Computed values

Q: What does PBE0-D3(BJ)/SMD//B3LYP-D4 with no outer waters give for the aqueous conversion of [WO2(C2H4NO2)(OH)(H2O)] (distorted octahedral, singlet, ligand bound by 1 amine N and 1 carboxyl O) to [WO2(C2H5NO2)(OH)2(H2O)] (octahedral, singlet, ligand bound by 1 carboxyl O, protonated at amine N) (balanced by liquid water; ligand, in any protonation state: glycinate) (remark: not checked against measurements)?
A: The standard free energy change ΔG° at 25 °C is 2.3 kJ mol⁻¹.

Task: estimate the ωB97M-V/SMD//B3LYP-D4 with no outer waters result for the aqueous conversion of [In(C5H7O2)(OH)(H2O)3]⁺ (octahedral, singlet, ligand bound by 2 carbonyl O) to [In(C5H7O2)(OH)(H2O)2]⁺ (trigonal bipyramidal, singlet, ligand bound by 2 carbonyl O) (balanced by liquid water; ligand, in any protonation state: acetylacetonate) (remark: not checked against measurements).
Answer: standard free energy change ΔG° at 25 °C 17.5 kJ mol⁻¹